DFT results

Calculations on a vacancy of Ge next to interstitial F in diamond-cubic Ge [Fd-3m] (at the measured lattice, charge 0, spin 1/2, about Cs symmetry, nucleus: Ge with 4 Ge at 2.43 to 2.45 Å, 2.43 Å from the atom with the most spin) with HSE06 (remark: sensitive to the k-mesh; the isotropic part lacks core polarization) yield a ⁷³Ge A-tensor principal component with the smallest absolute value of -6.50 MHz, an intermediate-magnitude principal value of the ⁷³Ge hyperfine tensor of -7.52 MHz and a ⁷³Ge principal hyperfine coupling constant (largest in magnitude) of -14.6 MHz.